With BLYP+D3, we obtain for Cs2PoI6 (space group I4/m) (+1.5% biaxial strain in the (001) plane) (remark: doubtful) a strain energy of 1.635 meV per atom and a half-trace of the in-plane stress tensor (compression negative) of 0.333 GPa.
Calculations on wurtzite indium antimonide (+3% shear strain between [0001] and [1-100]) with r2SCAN yield a strain energy of 1.680 meV per atom and a τ_shear of 0.518 GPa.
With r2SCAN, we obtain for monoclinic Ba1 Br1 Cl1 H1 (space group Pm, monoclinic) (-0.5% biaxial strain in the (001) plane) a strain energy of 0.203 meV per atom.
Calculations on trigonal Hf2 S3 Se3 Sn1 (space group P3m1, trigonal) (+3% biaxial strain in the (0001) plane, other dimensions held) with LDA yield a strain energy of 17.58 meV per atom and a half-trace of the in-plane stress tensor (compression negative) of 4.209 GPa.
Calculations on chalcopyrite lithium indium telluride (+2.4% biaxial strain in the (110) plane, other dimensions held) with r2SCAN yield a strain energy of 7.191 meV per atom and a half-trace of the in-plane stress tensor (compression negative) of 1.363 GPa.
With PET-MAD-S 1.6 (machine-learned potential), we obtain for rhombohedral Hg2 Li2 P1 Sb1 (space group R3m, rhombohedral) (-1.5% uniaxial strain along [1-100]) a strain energy of 0.693 meV per atom and a uniaxial stress (tension positive) of -0.731 GPa.
With r2SCAN+rVV10, we obtain for orthorhombic Al1 In1 Ra1 Te4 (space group I222, orthorhombic) (-2.4% uniaxial strain along [100]) a strain energy of 3.361 meV per atom and a uniaxial stress (tension positive) of -1.187 GPa.
Calculations on monoclinic Au2 Lu1 O6 Sc1 (space group P2/m, monoclinic) (+4.5% biaxial strain in the (100) plane, other dimensions held) with PBEsol yield a strain energy of 60.60 meV per atom and a half-trace of the in-plane stress tensor (compression negative) of 14.67 GPa.
With r2SCAN+D3(BJ), we obtain for cinnabar (mercury sulfide) (space group P3_221, trigonal) (+0.75% uniaxial strain along [0001]) a strain energy of 0.154 meV per atom and a uniaxial stress (tension positive) of 0.300 GPa.
Calculations on SnO (space group Pmn21) (+1.2% shear strain between [100] and [001]) with r2SCAN+rVV10 yield a strain energy of 0.244 meV per atom and a τ_shear of 0.351 GPa.
Calculations on NiAs-type barium oxide (-1% biaxial strain in the (11-20) plane) with r2SCAN yield a strain energy of 1.708 meV per atom and a half-trace of the in-plane stress tensor (compression negative) of -1.330 GPa.
Calculations on orthorhombic Cu2 Mg1 Se4 Si1 (space group Pmn2_1, orthorhombic) (-2.4% uniaxial strain along [010]) with PBEsol yield a strain energy of 2.524 meV per atom and a uniaxial stress (tension positive) of -1.542 GPa.